DFT results

| Crystal | Symmetry | Method | Result |
|---|---|---|---|
| Ga₈Mg₃ | #12 | DFT (r2SCAN) | mean atoms-in-molecules (AIM) charge on Mg 1.55 e; mean atoms-in-molecules (AIM) charge on Ga -0.58 e |
| SnCaTl₂Cl₆ | #146 | r²SCAN+rVV10 | average electron effective mass 1.20 m₀ |
| GaPd₂LaSi | #129 | DFT (r2SCAN) | minimum Pd–Si interatomic distance 2.42 Å; minimum Pd–Ga interatomic distance 2.58 Å; minimum La–Pd interatomic distance 3.26 Å |
| Pd₂KP₂ | #12 | DFT (r2SCAN) | minimum Pd–P interatomic distance 2.37 Å; minimum K–P interatomic distance 3.32 Å |
| SmTiO3 | Pnma | r²SCAN+U | samarium 5d occupation number per atom 1.2; centroid of the occupied Sm 5d PDOS (E_VBM = 0) -5.45 eV; titanium 3d occupation number per atom 2.1; centroid of the occupied Ti 3d PDOS (E_VBM = 0) -3.62 eV; oxygen 2p occupation number per atom 5.0; centroid of the occupied O 2p PDOS (E_VBM = 0) -4.91 eV |
| Sr2Co2Ge2C | C2/m | DFT (r2SCAN) | carbon 2p occupation number per atom 3.4; centre of gravity of the occupied C 2p states with respect to the Fermi energy -3.71 eV |
| PtRu | #166 | DFT (r2SCAN) | absorption cross section per unit volume of a small sphere in water from 400 to 700 nm 6.9 μm²/μm³; absorption cross section per unit volume of a small sphere in water from 700 to 1350 nm 1.6 μm²/μm³ |
| Bi₃Ga₃Zr₁₀ | #189 | DFT (r2SCAN) | magnitude of CQ(Bi) 240 MHz; highest zero-field quadrupole resonance frequency of the Bi nuclei 37.0 MHz |
| MoMgRbCl₆ | #149 | r²SCAN+U+rVV10 | magnetic moment at the Mo site 2.16 Bohr magnetons |
| Cu₂AsBr₅ | #1 | hybrid DFT (HSE06) | calculated Eg (direct) 2.02 eV; calculated E_gap with SO coupling 1.75 eV |
| Au₇Cu₅La | #44 | DFT (r2SCAN) | gold 5d occupation number per atom 9.7; centre of gravity of the occupied Au 5d states with respect to the Fermi energy -4.69 eV |
| GaGeV₈S₁₆ | #115 | DFT (r2SCAN) | hydrostatic pressure coefficient of the energy gap 12.6 meV/GPa; calculated dE_g/d ln V -0.90 eV; d ln μ/d ln V of the magnetic moment μ 1.03; bulk modulus 71.7 GPa |